Task: estimate the PBE0-D3(BJ)/SMD//B3LYP-D4 result for Ge-H oxidation in Ge(SiH₃)₂F-H (SiGe model cluster) by CH3COOOH(aq) (1 M etchant, +3 explicit H2O, multi-step oxidation) (remark: this method missed its lab check; no saddle was found, so a constrained structure stands in for it).
Answer: Gibbs energy of the first transition state relative to the separated reactants (Ge-O forms, 25 °C) 28.0 kJ/mol